An N atom (in C8H20N3W; bonded to C and W; one of 2 alike) of the adsorbed product of the step N-W(NtBu)2(NMe2)* + NH3 → N-W(NtBu)2(NH2)* + HNMe2 (earlier: W(NtBu)2(NMe2)2 binds at N-H and loses NMe2 as HNMe2) on (0001)-oriented β-Si₃N₄ with surface concentrations of 6.0 × 10¹⁴ NH₂/cm² and 6.0 × 10¹⁴ NH/cm² (θ = 0.67 nm⁻²) was studied in HSE06 ΔSCF on r2SCAN+rVV10 geometries (remark: its lab check passed, but had no case like this; the product may have lower forms), where its N 1s BE (vs. E_vac of the adsorbate-free surface, one-point calibration to experiment) equals 401.21 eV and its N 1s chemical shift referenced to the substrate's own N 1s line equals 0.78 eV.